When C₄H₈N₃O₄As (space group P1) (at 0.5 GPa) is calculated with rev-vdW-DF2 (remark: doubtful), the mean electron effective mass is 4.71 electron masses.